MgCdZn2Si2O8 (space group C2) | WC (remark: doubtful) | hole effective mass mh* harmonically averaged over directions: 3.024 mₑ